Computed values

| formula | system | functional | remark | segregation energy from the same sort of site in bulk CuAl2 (negative if bound) (most stable site) [eV] |
|---|---|---|---|---|
| (101) symmetric tilt grain boundary about the [010] axis in θ-CuAl2, with Cu replacing Al | 1.08 at/nm² of solute | r2SCAN | not checked against measurements; a lower structure of the clean boundary exists | -0.54 |